Computed values

Calculations on the reaction [C3H8N]* + Hf(NMe2)4 → NMe2* + [C3H8N]Hf(NMe2)3* (Hf(NMe2)4 = tetrakis(dimethylamido)hafnium) at a full inhibitor layer of trimethylamine (bound by NMe3 → C3H8N* + ½ H2; 3.4 per nm²), less one molecule per cell, on bare W(110) (1.48 nm² cell) with r2SCAN+rVV10 (remark: an unconfirmed saddle) yield a Bader charge of the reacting W atom at the transition state of 0.36 e and a Bader charge of the reacting Hf atom at the transition state of 2.42 e.